Calculated properties

Compound & Space group & Functional & Density [g/cm³] & Energy above competing phases [meV/atom] & Cohesive energy [eV/atom] \\
\hline
elpasolite ScNaK2F6 & Fm-3m, No. 225 & r2SCAN+rVV10 & 2.93 & -27 & 4.86 \\